{"formula": "NbMo2CrN4", "sg": "P3m1", "case": "Sb substituting for Nb, 1 in 4", "xc": "HSE12s", "remark": "doubtful: the cells may differ in a second way, such as a distortion that only some of them made, so their differences needn't come from the stated change", "density of electronic states g(E) within roughly 0.4 eV on either side of the Fermi level [states/eV per atom]": 0.321}
{"formula": "Ca2Pd6Ga", "sg": "C2/m", "case": "substitutional zinc on the palladium site (ZnPd) (11-fold site), 1 out of 24", "xc": "r2SCAN+SOC", "remark": "doubtful: it includes the strain energy of another functional's geometry", "ΔE_sub [eV]": -0.17}
{"formula": "InGa4Al3P8", "sg": "Pm", "case": "substitutional tin on the gallium site (SnGa) (site 3 of 3), 1 out of 8", "xc": "HSE06 hybrid DFT", "theoretical max. energy gap near E_F [eV]": 1.879, "theoretical ε(lowest unoccupied) − ε(highest occupied) [eV]": 0.000}
{"formula": "In3Al4P2As5", "sg": "Cm", "case": "neutral Al vacancy (site 1 of 4), 42-atom cell, from the pure elements", "xc": "GGA-PBEsol", "remark": "doubtful", "E_f [eV]": 4.05}
{"formula": "Hf3Cu2Al7", "sg": "R-3m", "xc": "GGA-PBEsol", "elastic constant C33 [GPa]": 245.1, "elastic constant C44 [GPa]": 88.99, "polycrystalline Poisson's ratio ν (Hill average)": 0.221, "longitudinal acoustic velocity (polycrystalline average) [km s⁻¹]": 5.721, "polycrystalline transverse sound velocity [km s⁻¹]": 3.426, "Debye temperature Θ_D from the average sound velocity [K]": 448.6}
{"formula": "(001) UMn4P2 surface", "sg": "P4_2/mnm", "case": "thickness t = 7.1 Å", "xc": "GGA-PBEsol", "density of electronic states g(E) within roughly 0.2 eV on either side of the Fermi level [states/eV per atom]": 1.346, "spin polarization P close to the Fermi level [%]": 23.80, "maximum atom-resolved spin moment [Bohr magnetons]": 2.330}
{"formula": "Mn2Cl2BrI", "sg": "Cm", "case": "Ag substituting for Mn (next to 3 Br and 3 Cl), 1 in 8", "xc": "PET-OMat-S (machine-learned potential)", "remark": "doubtful: it includes the strain energy of another functional's geometry", "ΔE_sub [eV]": 1.58}
{"formula": "orthorhombic silicon diarsenide", "sg": "Pbam", "case": "two-dimensional (2D) nanosheet, 1-layer", "xc": "rVV10", "IP [eV]": 5.30}
{"formula": "(100) Fe3Al2 surface", "sg": "Fdd2", "case": "thickness t = 4.3 Å", "xc": "PBEsol+DMFT", "theoretical energy band gap [eV]": 0.00}
{"formula": "Y3Mn3S8", "sg": "R-3m", "xc": "vdW-DF2", "remark": "not the ground state", "density of electronic states g(E) within roughly 0.4 eV on either side of the Fermi level [states/eV per atom]": 0.184, "spin polarization P close to the Fermi level [%]": 81.34, "maximum atom-resolved spin moment [Bohr magnetons]": 4.399}
{"formula": "Cd2OS", "sg": "P3m1", "xc": "HSE06 hybrid DFT", "remark": "doubtful", "theoretical max. energy gap near E_F [eV]": 0.504}
{"formula": "Cu4In4Se7S", "sg": "Imm2", "xc": "r2SCAN meta-GGA", "crystallographic density D_x [g/cm^3]": 5.582, "mean nearest-neighbor separation [Å]": 2.431, "unit-cell parameter a [Å]": 8.192, "b-axis lattice constant [Å]": 8.203, "c-axis lattice parameter [Å]": 11.49, "mean S–neighbor distance (4 nearest neighbors) [Å]": 2.410}
{"formula": "VSn2S4Se2", "sg": "C2/m", "case": "two-dimensional (2D) nanosheet, 1-layer", "xc": "rev-vdW-DF2", "formation energy from the elements [eV per atom]": -0.45}
{"formula": "Mg3AuAg2", "case": "film, in (101) orientation,, approx. thickness: 9 Å, orientation: {310} (parent cubic basis), substitution: Cu for outermost Ag", "xc": "TM", "work function Φ [eV]": 3.71}
{"formula": "Cs2TlMnCl6", "case": "film, in (110) orientation,, ~8 Å thick, indexed on the ordered crystal's axes, outermost Cl replaced by I", "xc": "PBEsol+U", "total magnetic moment per atom [μ_B/atom]": 0.43}
{"formula": "Cd4Zn2Se5Te", "sg": "P3m1", "xc": "r2SCAN meta-GGA", "unit-cell parameter a [Å]": 4.262, "c-axis lattice parameter [Å]": 21.18}